With r2SCAN+rVV10, we obtain for a S dopant on an O site in SrCu2O4 [I41/a] (1 of 16 replaced) a substitution energy E_sub of 2.23 eV.
Calculations on a Ta dopant on a Sc site in Mg2ScZn [I4/mmm] (1 of 10 replaced) with optB88-vdW (remark: doubtful: it includes the strain energy of another functional's geometry) yield a substitution energy E_sub of 1.64 eV.
With r2SCAN+D3(BJ)-ATM, we obtain for a Cd dopant on a Mg site in SrMgTiPt2 [I-4m2] (1 of 5 replaced) a substitution energy E_sub of 0.66 eV.
Calculations on La substituting for Y in Mg3Y3CuSi2 [P-62m] (1 in 9) with r2SCAN yield a substitution energy E_sub of 0.33 eV.
Calculations on a Sb dopant on a Ge site (4-fold site) in Ca2PtGe2 [C2/m] (1 of 12 replaced) with r2SCAN+SOC (remark: doubtful: it includes the strain energy of another functional's geometry) yield a substitution energy E_sub of -0.21 eV.
With PBEsol, we obtain for a Cr dopant on a Ge site in Mn2CoGe [F-43m] (1 of 8 replaced) (remark: doubtful) a substitution energy E_sub of 0.83 eV.
Calculations on a Co dopant on a Cu site (site 1 of 2) in Cu3SbS4 [Pmn21] (1 of 12 replaced) with BEEF-vdW (remark: doubtful: it includes the strain energy of another functional's geometry) yield a substitution energy E_sub of 0.20 eV.
With MACE-MPA-0 (machine-learned potential), we obtain for Se substituting for Te (6-fold site) in hexagonal Sb2Te [P-3m1] (1 in 12) (remark: doubtful: it includes the strain energy of another functional's geometry) a substitution energy E_sub of -0.12 eV.
Calculations on a Ba dopant on a Sr site in β-SrSi2 [I41/amd] (1 of 10 replaced) with r2SCAN+SOC yield a substitution energy E_sub of 0.18 eV.
Calculations on an In dopant on an Ag site in Mg3Ag2Ga9 [C2/m] (1 of 4 replaced) with PBEsol yield a substitution energy E_sub of 0.78 eV.
With r2SCAN, we obtain for Hg substituting for Al (site 3 of 4) in GaAl2N2As [P3m1] (1 in 16) (remark: doubtful) a substitution energy E_sub of 3.46 eV.
With LDA, we obtain for a Sn dopant on an In site in InGa2As3 [P1] (1 of 6 replaced) (remark: doubtful: it includes the strain energy of another functional's geometry) a substitution energy E_sub of 0.63 eV.
Calculations on a Mg dopant on a Ca site in Ca2PdCuP2 [P-6m2] (1 of 18 replaced) with HSE06 (remark: doubtful) yield a substitution energy E_sub of 1.25 eV.
Calculations on a Sn dopant on a Zr site in tetragonal ZrO2 (1 of 16 replaced) with PBEsol yield a substitution energy E_sub of 5.70 eV.
Calculations on a Cd dopant on an Al site in Co2Al2Si [P-3m1] (1 of 12 replaced) with LDA (remark: doubtful: it includes the strain energy of another functional's geometry) yield a substitution energy E_sub of 1.79 eV.
Calculations on a Mo dopant on a Hf site in hexagonal HfB2 (1 of 8 replaced) with r2SCAN yield a substitution energy E_sub of 2.39 eV.
With LDA, we obtain for a B dopant on a N site in cubic antiperovskite Ni3ZnN (1 of 8 replaced) (remark: doubtful: it includes the strain energy of another functional's geometry) a substitution energy E_sub of 0.95 eV.
With LDA, we obtain for a Se dopant on a Te site (site 2 of 6) in BiSb2GaTe6 [P1] (1 of 18 replaced) (remark: doubtful: the cells may differ in a second way, such as a distortion that only some of them made, so their differences needn't come from the stated change) a substitution energy E_sub of -0.31 eV.
With r2SCAN, we obtain for a S dopant on a Cl site (site 4 of 4) in KMo2O2Cl7 [C2/c] (1 of 14 replaced) a substitution energy E_sub of 1.44 eV.
Calculations on a Ga dopant on an Al site in HfTiAl4 [F-43m] (1 of 32 replaced) with r2SCAN yield a substitution energy E_sub of -0.01 eV.
With r2SCAN+rVV10, we obtain for Zn substituting for Cu (next to 3 In and 6 Y) in YCuIn [P31m] (1 in 9) a substitution energy E_sub of -0.15 eV.
Calculations on Au substituting for Ir (site 1 of 2) in Ti2MnIr2NiAl2 [P-4m2] (1 in 8) with HSE06 yield a substitution energy E_sub of 1.94 eV.
Calculations on an In dopant on a Bi site (7-fold site) in BiNbO4 [P-1] (1 of 4 replaced) with BEEF-vdW (remark: doubtful: it includes the strain energy of another functional's geometry) yield a substitution energy E_sub of -0.18 eV.
With HSE06, we obtain for a Zn dopant on an In site (next to 2 As and 2 Sb) in In3GaAs3Sb [Pm] (1 of 12 replaced) a substitution energy E_sub of 0.29 eV.